DFT results

Task: estimate the WC result for InGa3P2Bi2 in Amm2.
Answer: density of states N(E) averaged over approximately E<sub>F</sub> ± 0.4 eV 0.128 states/eV per atom

Task: estimate the GGA-PBEsol result for B2 CoAl in No. 221.
Answer: density of states N(E) averaged over approximately E<sub>F</sub> ± 0.4 eV 0.490 states/eV per atom, arithmetic mean of the Voigt and Reuss shear moduli 126.8 GPa, Hill Young's modulus E<sub>H</sub> 312.5 GPa, elastic stiffness constant C<sub>11</sub> 320.0 GPa, elastic stiffness constant C<sub>12</sub> 131.4 GPa and elastic stiffness constant C<sub>44</sub> 154.7 GPa
Experimentally, it has a Young's modulus of 294 GPa (B2).

Q: What does BEEF-vdW give for B<sub>5</sub>N<sub>2</sub>SbPAs in No. 8?
A: The density of states N(E) averaged over approximately E<sub>F</sub> ± 0.4 eV is 0.059 states/eV per atom.

Q: What does GGA-PBEsol give for HfTa<sub>3</sub>Rh<sub>4</sub> in No. 8?
A: The density of states N(E) averaged over approximately E<sub>F</sub> ± 0.4 eV is 0.757 states/eV per atom, the arithmetic mean of the Voigt and Reuss shear moduli is 64.90 GPa, the Hill Young's modulus E<sub>H</sub> is 177.5 GPa, the maximum zone-centre phonon frequency ω<sub>max</sub> of the modelled cell is 210.9 1/cm, the mixing energy relative to TaRh and HfRh in the P21/m structure is 35.89 meV per atom and the ν (Hill average) is 0.367.

Q: What does HSE12s give for Ti3WAl2 in P4/mmm?
A: The density of states N(E) averaged over approximately E<sub>F</sub> ± 0.4 eV is 0.452 states/eV per atom.

Q: What does r²SCAN give for FrLiCuPo<sub>2</sub> in No. 119?
A: The density of states N(E) averaged over approximately E<sub>F</sub> ± 0.4 eV is 0.512 states/eV per atom and the maximum zone-centre phonon frequency ω<sub>max</sub> of the modelled cell is 339.0 1/cm.

Task: estimate the r²SCAN result for Sn2SbAs5 in Fmm2.
Answer: density of states N(E) averaged over approximately E<sub>F</sub> ± 0.4 eV 0.366 states/eV per atom and maximum zone-centre phonon frequency ω<sub>max</sub> of the modelled cell 219.5 1/cm

Q: What does GGA-PBEsol give for Sr<sub>3</sub>CaN<sub>4</sub>H<sub>2</sub> in No. 1?
A: The density of states N(E) averaged over approximately E<sub>F</sub> ± 0.4 eV is 0.381 states/eV per atom, the arithmetic mean of the Voigt and Reuss shear moduli is 22.68 GPa, the Hill Young's modulus E<sub>H</sub> is 58.09 GPa, the maximum zone-centre phonon frequency ω<sub>max</sub> of the modelled cell is 1292 1/cm, the mixing energy relative to Sr<sub>2</sub>N<sub>2</sub>H and Ca<sub>2</sub>N<sub>2</sub>H in the C2/c structure is 5.451 meV per atom and the ν (Hill average) is 0.281.

Q: What does GGA-PBEsol give for hcp Ag?
A: The density of states N(E) averaged over approximately E<sub>F</sub> ± 0.4 eV is 0.294 states/eV per atom and the maximum zone-centre phonon frequency ω<sub>max</sub> of the modelled cell is 177.2 1/cm.

Q: What does WC give for CaNbO3 in R-3c?
A: The density of states N(E) averaged over approximately E<sub>F</sub> ± 0.4 eV is 0.334 states/eV per atom.

Q: What does r²SCAN give for PbTiAlSnO<sub>6</sub> in No. 6?
A: The density of states N(E) averaged over approximately E<sub>F</sub> ± 0.4 eV is 0.203 states/eV per atom.

Task: estimate the GGA-PBEsol result for Pb<sub>2</sub>Sn<sub>3</sub>HgTe<sub>6</sub> in No. 8.
Answer: density of states N(E) averaged over approximately E<sub>F</sub> ± 0.4 eV 0.305 states/eV per atom, arithmetic mean of the Voigt and Reuss shear moduli 19.02 GPa, Hill Young's modulus E<sub>H</sub> 50.23 GPa, ν (Hill average) 0.320, polycrystalline longitudinal sound velocity 3.053 km s⁻¹ and S-wave velocity of the polycrystalline material 1.570 km s⁻¹

Q: What does HSE give for Mn<sub>2</sub>C in No. 58 (remark: doubtful)?
A: The density of states N(E) averaged over approximately E<sub>F</sub> ± 0.4 eV is 0.233 states/eV per atom, the electron spin polarization in an energy window around E<sub>F</sub> is -46.47 % and the maximum atom-resolved spin moment is 3.129 μ_B.

Task: estimate the rVV10 result for HfZr<sub>3</sub>SeTe<sub>7</sub> in No. 6.
Answer: density of states N(E) averaged over approximately E<sub>F</sub> ± 0.4 eV 0.303 states/eV per atom, arithmetic mean of the Voigt and Reuss shear moduli 19.12 GPa, Hill Young's modulus E<sub>H</sub> 47.17 GPa and ν (Hill average) 0.233

Q: What does r²SCAN+SOC give for NbMo<sub>2</sub>W in No. 40?
A: The density of states N(E) averaged over approximately E<sub>F</sub> ± 0.4 eV is 0.684 states/eV per atom and the mixing energy relative to Nb<sub>3</sub>W and Mo<sub>3</sub>W in the Pm-3n structure is -29.83 meV per atom.

Q: What does vdW-DF3-opt1 give for CrSnGe in I4mm?
A: The density of states N(E) averaged over approximately E<sub>F</sub> ± 0.4 eV is 0.577 states/eV per atom and the mixing energy relative to CrSn<sub>2</sub> and CrGe<sub>2</sub> in the I4/mmm structure is 6.663 meV per atom.

Q: What does LDA give for Mg6NiPtPd4 in I4/mmm (-0.8% uniaxial strain along [001])?
A: The density of states N(E) averaged over approximately E<sub>F</sub> ± 0.4 eV is 0.320 states/eV per atom.

Q: What does AM05 give for NiAuSn<sub>4</sub> in No. 123?
A: The density of states N(E) averaged over approximately E<sub>F</sub> ± 0.4 eV is 0.476 states/eV per atom.

Task: estimate the MS-B86bl result for Fe<sub>6</sub>IrRh<sub>2</sub>Au<sub>3</sub> in No. 12.
Answer: density of states N(E) averaged over approximately E<sub>F</sub> ± 0.4 eV 0.652 states/eV per atom, electron spin polarization in an energy window around E<sub>F</sub> -41.10 % and maximum atom-resolved spin moment 3.169 μ_B

Task: estimate the MS1 result for Hf2Ta3MoC6 in P-3m1.
Answer: density of states N(E) averaged over approximately E<sub>F</sub> ± 0.4 eV 0.316 states/eV per atom

Task: estimate the r²SCAN result for MgSc<sub>2</sub>Hf in No. 65.
Answer: density of states N(E) averaged over approximately E<sub>F</sub> ± 0.4 eV 0.970 states/eV per atom

Task: estimate the r²SCAN+D3(BJ) result for TaWMo<sub>2</sub>S<sub>8</sub> in No. 156.
Answer: density of states N(E) averaged over approximately E<sub>F</sub> ± 0.4 eV 0.177 states/eV per atom

Task: estimate the rev-vdW-DF2 result for Rh<sub>2</sub>PdAuNi<sub>4</sub>Ge<sub>4</sub> in No. 107 ((001) plane strained biaxially by +1.6%, remaining dimensions unchanged).
Answer: density of states N(E) averaged over approximately E<sub>F</sub> ± 0.4 eV 0.352 states/eV per atom

Q: What does r²SCAN give for BaZn2GaSn in Fmm2?
A: The density of states N(E) averaged over approximately E<sub>F</sub> ± 0.4 eV is 0.322 states/eV per atom and the maximum zone-centre phonon frequency ω<sub>max</sub> of the modelled cell is 178.8 1/cm.

Task: estimate the r²SCAN result for Hf<sub>3</sub>SeS<sub>2</sub> in No. 63.
Answer: density of states N(E) averaged over approximately E<sub>F</sub> ± 0.4 eV 0.298 states/eV per atom, maximum zone-centre phonon frequency ω<sub>max</sub> of the modelled cell 327.6 1/cm and mixing energy relative to HfSe and HfS in the P63/mmc structure 17.48 meV per atom

Task: estimate the HISS result for Nb<sub>4</sub>S<sub>3</sub>Se<sub>5</sub> in No. 156.
Answer: density of states N(E) averaged over approximately E<sub>F</sub> ± 0.4 eV 0.602 states/eV per atom

Q: What does r²SCAN give for V3CrB8 in P6/mmm?
A: The density of states N(E) averaged over approximately E<sub>F</sub> ± 0.4 eV is 0.365 states/eV per atom, the electron spin polarization in an energy window around E<sub>F</sub> is -1.97 %, the maximum zone-centre phonon frequency ω<sub>max</sub> of the modelled cell is 929.0 1/cm, the maximum atom-resolved spin moment is 1.820 μ_B and the mixing energy relative to VB<sub>2</sub> and CrB<sub>2</sub> in the P6/mmm structure is 1.568 meV per atom.

Q: What does GGA-PBEsol give for Pd<sub>2</sub>Au<sub>8</sub>InSn in No. 2?
A: The density of states N(E) averaged over approximately E<sub>F</sub> ± 0.4 eV is 0.320 states/eV per atom, the arithmetic mean of the Voigt and Reuss shear moduli is 26.43 GPa, the Hill Young's modulus E<sub>H</sub> is 75.03 GPa, the maximum zone-centre phonon frequency ω<sub>max</sub> of the modelled cell is 154.2 1/cm, the mixing energy relative to PdAu<sub>4</sub>In and PdAu<sub>4</sub>Sn in the C2/m structure is -1.014 meV per atom and the ν (Hill average) is 0.419.

Task: estimate the LDA result for CaMg<sub>2</sub>Zn<sub>3</sub> in No. 123.
Answer: density of states N(E) averaged over approximately E<sub>F</sub> ± 0.4 eV 0.397 states/eV per atom

Q: What does MS1 give for Pr<sub>2</sub>Mn<sub>4</sub>Si<sub>3</sub>Ge in No. 38 (remark: doubtful)?
A: The density of states N(E) averaged over approximately E<sub>F</sub> ± 0.4 eV is 0.744 states/eV per atom, the electron spin polarization in an energy window around E<sub>F</sub> is 5.68 % and the maximum atom-resolved spin moment is 2.105 μ_B.

Q: What does r²SCAN give for Ta10NbV in C2/m?
A: The density of states N(E) averaged over approximately E<sub>F</sub> ± 0.4 eV is 1.324 states/eV per atom.

Task: estimate the LDA result for V<sub>4</sub>SiS<sub>8</sub> in No. 216 (lattice fixed to that of V<sub>4</sub>SiSe<sub>8</sub>).
Answer: density of states N(E) averaged over approximately E<sub>F</sub> ± 0.4 eV 0.631 states/eV per atom, electron spin polarization in an energy window around E<sub>F</sub> 6.06 % and maximum atom-resolved spin moment 0.445 μ_B